Computed values

compound; space group; method; remark; hole eff. mass (directional harmonic avg.) [m_0]
In2ScAlN4; Pm; PBEsol; doubtful; 0.385